Calculated properties

Crystal	Symmetry	Case	Method	n-type PF_max (averaged over directions, model fitted to full electron-phonon matrix elements) [μW/(cm K²)]
NaPrO2	I41/amd	-	a model fitted to full electron-phonon transport (PBEsol, on bands fitted to HSE06's)	2.5
Ba2Sc2O5	#55	-	a model fitted to full electron-phonon transport (PBEsol, on bands fitted to HSE06's)	1.9
TlErS2	R-3m	-	a model fitted to full electron-phonon transport (PBEsol, on bands fitted to HSE06's)	5.5
TlYS2	#166	carriers: electrons	a model fitted to full electron-phonon transport (PBEsol, on bands fitted to HSE06's, with spin-orbit coupling)	5.1
ordered BeTe0.5S0.5	#122	-	a model fitted to full electron-phonon transport (PBEsol, on bands fitted to HSE06's)	30
MgBeTe2	#122	-	a model fitted to full electron-phonon transport (PBEsol, on bands fitted to HSE06's, with spin-orbit coupling)	6.4
SrHfN2	P4/nmm	-	a model fitted to full electron-phonon transport (PBEsol, on bands fitted to HSE06's)	6.4
2H-WS2	P63/mmc	carriers: both	a model fitted to full electron-phonon transport (PBEsol, on bands fitted to HSE06's, with spin-orbit coupling)	39